First-principles data

Crystal	Symmetry	System	Method	Effective mass of electrons [mₑ]
hexagonal Li6PAs	P-6m2	biaxially strained by +4.5% in the (10-10) plane, cell otherwise fixed	GGA-PBE	0.31